Simulation summary

At the CCSD(T)//ωB97X-D3(BJ) level, the gas-phase electron-impact dissociative ionization NH2Br + e⁻ → H⁺ + NHBr + 2e⁻ (remark: not checked against measurements) shows a thermochemical threshold at 0 K of 17.55 eV.
According to rev-vdW-DF2//r²SCAN+rVV10, H2O adsorbed on a full inhibitor layer of acetic acid (bound by AcOH + OH* → C2H3O2* + H2O; 3.4 per nm²) on amorphous SiO2 film surface with an areal OH density of 4.1/nm² (1.45 nm² cell) (remark: r2SCAN+rVV10 missed its lab check on layers' densities and losses; one patch of a glass that a learned potential made; the slab has a lower form) has an adsorption energy for molecular (undissociated) adsorption, negative if favorable of -0.56 eV.
According to r²SCAN ΔSCF on r²SCAN+rVV10 geometries, a C atom (in C3H9Si; bonded to 3 H and Si; one of 3 alike) of the adsorbed product of the step SiMe3(NMe2) → SiMe3* + NMe2* on bare InP(110) (coverage 0.68 per nm²) (remark: not checked against measurements; the product may have lower forms) has a ΔE_B(C 1s) relative to C bound to one Si and 3 H in gaseous (CH3)3SiN(CH3)2 of -0.83 eV, an initial-state component of the C 1s chemical shift with respect to C with one Si and 3 H neighbours in N,N-dimethyltrimethylsilylamine vapour of 0.78 eV and a final-state contribution to the C 1s core-level shift relative to C bonded to 3 H and Si in gas-phase SiMe3(NMe2) of -1.61 eV.
At the r²SCAN-D4//ωB97X-D3(BJ) level, an intermediate of the gas-phase reaction Hf(CH3O)3Cp + HOSiH2OSiH2OH → Hf(OSiH2OSiH2OH)(CH3O)3 + CpH (singlet, whose only reacting bonds are the old H-O and the new Hf-O and the new H-C; path: direct proton transfer from the second OH; second reactant: a molecular model of a pair of neighbouring silanols; surface modeled: silica) (remark: not checked against measurements) shows a ΔH(298 K) relative to separated reactants of -71.5 kJ mol⁻¹.
At the RPBE on r²SCAN+rVV10 geometries level, one V atom on a free-standing trigonal-prismatic (1H) WSe2 monolayer missing one Se atom from its upper face (remark: not checked against measurements; from below, a trap on the path costs more to leave) shows a through-layer migration barrier for an atom landing on the upper face, relative to its landing site of 2.89 eV and a crossing barrier from the lower face to the upper face, with the landed adatom as initial state of 0.67 eV.
At the transition-state theory on rev-vdW-DF2//r²SCAN+rVV10 level, the reaction AsH2C(CH3)3(g) → AsHC(CH3)3* + H* (dissociative adsorption) at two bonded surface atoms (bare Si and bare Si) on H-covered Si(110) surface, apart from the reacting sites (1.25 nm² cell) (remark: r2SCAN+rVV10 missed its lab check on barriers) shows a log10 k (s⁻¹) for barrier crossing from the adsorbed state, 400 °C of 9.9, a log10 k (s⁻¹) for barrier crossing from the adsorbed state, 600 °C of 10.6, a log10 k (s⁻¹) for barrier crossing from the adsorbed state, 800 °C of 11.1 and a log10 k (s⁻¹) for barrier crossing from the adsorbed state, 1000 °C of 11.5.
According to ωB97M-V//ωB97X-D3(BJ), gaseous SnCl4 (name: tin tetrachloride) (remark: not checked against measurements) has a vertical ionisation energy (VIE) of 12.17 eV, an adiabatic IP of 11.27 eV, a VEA of 1.24 eV, an electron affinity (adiabatic) of 2.43 eV and a vertical electron detachment energy of the anion of 3.70 eV.
According to r²SCAN, (Zn, Si) co-doped layered hexagonal AlN with 8.33% Zn and 8.33% Si on the cation sites, layers held flat (clamped to the wurtzite phase's (0001) plane at +1% biaxial strain, one quasi-random Al40Zn4Si4N48 cell) (remark: not checked against measurements) has an a of 3.136 Å and a c lattice parameter of 4.418 Å.
At the scalar-relativistic r²SCAN level, a pair of neutral Rb and Bi atoms in vacuum (lowest electronic state found, spin-unrestricted) shows a ⟨S**2⟩ at r = 2.4 Å of 2.01, a ⟨S**2⟩ at r = 2.6 Å of 2.01, a ⟨S**2⟩ at r = 2.8 Å of 2.01 and a ⟨S**2⟩ at r = 3 Å of 2.02.
According to PBEsol + Boltzmann transport with a constant relaxation time, Na2HgPb [Cmcm] (r2SCAN structure, axes c < b < a) (remark: the same calculation in r2SCAN missed its lab check on Hall coefficients for a constant mean free path; a component's sign depends on the scattering that is assumed; so anisotropic that a polycrystal's value can lie far from the mean) has an ordinary Hall coefficient R_0 at 295 K in a weak field parallel to a (negative for electron-like carriers) of -8.05 ×10⁻¹⁰ m³/C, an ordinary Hall effect (OHE) coefficient in a weak b-axis magnetic field at 295 K (negative for electrons) of 23.9 ×10⁻¹⁰ m³/C, a low-field ordinary Hall coefficient R_H at 295 K for B ∥ c of 14.2 ×10⁻¹⁰ m³/C and an ordinary ⟨R_H⟩ (295 K, B → 0, orientation average) of 10.0 ×10⁻¹⁰ m³/C.
According to HSE06, P replacing N (P(N)) in wurtzite gallium nitride [No. 186] (charge +1, spin 1/2, about C1 symmetry, nucleus: Ga with 3 N at 1.91 to 1.93 Å and 1 P at 2.25 Å, 2.25 Å from the atom with the most spin) (remark: the isotropic part lacks core polarization) has a ⁶⁹Ga principal hyperfine coupling constant (smallest in magnitude) of -52.6 MHz, a ⁶⁹Ga principal hyperfine coupling constant (second largest in magnitude) of -90.3 MHz and a principal value of A(⁶⁹Ga) with the greatest magnitude of -92.2 MHz.
According to ωB97M-V/SMD//B3LYP-D4 with no outer waters, aqueous-phase [CrO3F]− (tetrahedral, singlet) has an intrinsic atomic orbital (IAO) charge of the Cr atom of 1.47 e, a q_IAO(F ligand) of -0.57 e and an average net charge per oxo ligand from IAO population analysis of -0.63 e.
According to r²SCAN, interstitial F at the Σ5 (310)[001] symmetric tilt grain boundary in θ-CuAl2 (most stable interstitial site, one solute atom per 0.91 nm²) (remark: not checked against measurements) has a ΔE_seg (bulk interstitial reference in CuAl2, negative = segregation favored) of -0.11 eV.
At the r²SCAN level, a vacant O site (Va(O)) in monoclinic zirconia [No. 14] (in its lowest form at each charge) (remark: not checked against measurements) shows a relaxation volume of the defect with charge 0 of -1.1 Å^3, a biaxial strain coefficient of the formation energy, (001) plane, tensile strain positive, charge state q = 0 of -12 meV/% and a strain derivative of the defect formation energy under uniaxial tension along [100], charge state 0 of -1 meV/%.
According to LAK on r²SCAN geometries, an O atom (bonded to 2 In, 1 Ga and 1 Zn; 3.88 Å from the defect) at an O vacancy (charge +2; the missing O was bonded to 3 In and 1 Zn; nearest metals Zn at 2.1 Å, In at 2.4 Å, In at 2.7 Å, In at 2.8 Å and Ga at 3.2 Å) in a-InGaZnO (In:Ga:Zn = 4:1:1) (remark: such values missed their lab check; a learned potential made the glass; includes a lasting rearrangement of the glass) has a ¹⁷O quadrupole coupling C_Q (eQV_zz/h) of 2.21 MHz.
At the r²SCAN+rVV10 on rev-vdW-DF2 geometries level, an ordered monolayer of the phosphonic acid C11H23O3P (R-PO(OH)2 → RPO3H* + H*, R = undec-10-enyl, H* on a surface anion) on pristine Cu2O(111) (3.23 molecules per nm², 1 per cell) (remark: not checked against measurements; a non-stoichiometric surface may be more stable; includes a rearrangement of the surface) shows an energy change per molecule on reaction of the gas with the uncoated surface (negative if energy is released) of -3.10 eV.